First-principles data

amorphous SiO₂ slab bearing 4.1 OH per square nanometer of surface, band of the C-C stretch of CH bonded to two C (mixed with the bend of CH bonded to two C; the highest in wavenumber of 4 such; 2 modes per cell) at the reacting site after the step O-H* + SiPh(OMe)3 → O-SiPh(OMe)2* + MeOH, slab model with a cell area of 1.5 nm²; DFT (PBEsol) (remark: not checked against measurements; one small patch, and a learned potential made the glass; the product may have lower forms); IR intensity per cell with the field normal to the surface: 0.1 km/mol
(110)-oriented silicon with hydrogen surface termination outside the reaction site, band of the Si-H stretch of SiH bonded to three Si (3 modes per cell) at the reacting site before the step SiHCl3(g) → SiCl3* + H* (at two bonded surface atoms (bare Si and bare Si)), slab model with a cell area of 1.3 nm²; DFT (PBEsol) (remark: not checked against measurements; rough, from few k-points); per-cell infrared absorption intensity summed over x and y in the surface plane: 210 km/mol